First-principles data

SevenNet-0 (machine-learned potential) predicts that tetragonal Sr2HfRuO6 (space group P4/mbm) has a maximum phonon frequency at Γ (simulation cell) of 781.2 cm^-1 and a total-energy difference E − E(ordered I4/m) of -5.095 meV atom⁻¹.

PET-OMat-S (machine-learned potential) predicts that rhombohedral ferric fluoride ((0001) plane strained biaxially by +3%) (remark: doubtful: the cell's symmetry or starting geometry may have kept it from a lower structure) has a maximum phonon frequency at Γ (simulation cell) of 649.1 cm^-1, a strain energy of 10.93 meV atom⁻¹ and an average in-plane normal stress (+ tensile, − compressive) of -1.388 GPa.

SevenNet-0 (machine-learned potential) predicts that tetragonal Sr2RuSnO6 (space group P4/mbm) has a maximum phonon frequency at Γ (simulation cell) of 712.5 cm^-1 and a total-energy difference E − E(ordered I4/m) of -36.65 meV atom⁻¹.

MACE-MPA-0 (machine-learned potential) gives tetragonal ordered LaGa0.5Al0.5O3 (space group P4/mcc) a maximum phonon frequency at Γ (simulation cell) of 703.9 cm^-1 and a total-energy difference E − E(ordered I4/m) of 4.434 meV atom⁻¹.

EAM (force field) gives tetragonal elemental tantalum (Ta) (space group I4/mmm) a maximum phonon frequency at Γ (simulation cell) of 124.0 cm^-1.

GGA-PBE predicts that SnO (space group Fm-3m) has a maximum phonon frequency at Γ (simulation cell) of 303.1 cm^-1.

DFT-LDA gives tetragonal manganese monoselenide (MnSe) (space group I-4m2) ((110) plane strained biaxially by -2%) a maximum phonon frequency at Γ (simulation cell) of 249.8 cm^-1, a largest atomic spin magnetic moment of 3.695 μ_B, a strain energy of 1.855 meV atom⁻¹ and an average in-plane normal stress (+ tensile, − compressive) of -0.650 GPa.

MACE-MPA-0 (machine-learned potential) predicts that orthorhombic ordered Sr3Si0.5Ge0.5O (space group Pmma) (Pmma chemical order, 67% hetero-pairs) has a maximum phonon frequency at Γ (simulation cell) of 319.7 cm^-1 and a total-energy difference E − E(ordered Imm2) of 0.400 meV atom⁻¹.

GGA-PBE predicts that cubic elemental silicon (Si) (space group Pm-3m) has a maximum phonon frequency at Γ (simulation cell) of 247.1 cm^-1.

MACE-MPA-0+D3(BJ) (machine-learned potential) gives MgMnTe2 (space group P-4m2) (+1.2% uniaxial strain along [001]) a maximum phonon frequency at Γ (simulation cell) of 254.5 cm^-1, a strain energy of 0.263 meV atom⁻¹ and a σ (uniaxial, tension positive) of 0.224 GPa.

PET-OMat-S (machine-learned potential) gives WMoO6 (space group Cmcm) (Cmcm order with 100% unlike pairs) a maximum phonon frequency at Γ (simulation cell) of 989.1 cm^-1.

MACE-MPA-0 (machine-learned potential) gives tetragonal CsRbPdHgI6 (space group P42/mmc) a maximum phonon frequency at Γ (simulation cell) of 187.1 cm^-1 and a total-energy difference E − E(ordered I-4m2) of -0.054 meV atom⁻¹.

rev-vdW-DF2 predicts that orthorhombic stannous sulfide (SnS) (space group Imm2) ((010) plane strained biaxially by +1.2%) has a maximum phonon frequency at Γ (simulation cell) of 99.66 cm^-1, a strain energy of 2.385 meV atom⁻¹ and an average in-plane normal stress (+ tensile, − compressive) of 1.220 GPa.

MACE-MPA-0 (machine-learned potential) predicts that orthorhombic Re2PtGa (space group Pmmm) has a maximum phonon frequency at Γ (simulation cell) of 189.4 cm^-1.

GGA-PBEsol predicts that tetragonal ordered SrHf0.5Ti0.5O3 (space group P4/mcc) has a maximum phonon frequency at Γ (simulation cell) of 860.4 cm^-1 and a total-energy difference E − E(ordered I4/m) of 9.201 meV atom⁻¹.

GGA-PBE predicts that rutile-type tungsten(IV) oxide has a maximum phonon frequency at Γ (simulation cell) of 711.5 cm^-1.